Simulation summary

At the DFT-PBE level, TiHfGe (R3m, #160) shows a density of states within about 0.2 eV of the Fermi energy of 0.496 states/eV per atom and an avg. Fermi velocity v_F of 2.331 10⁵ m/s.
At the revPBE+SOC level, MoNi (Pm3̄m, #221) shows a density of states within about 0.2 eV of the Fermi energy of 1.547 states/eV per atom and an avg. Fermi velocity v_F of 3.301 10⁵ m/s.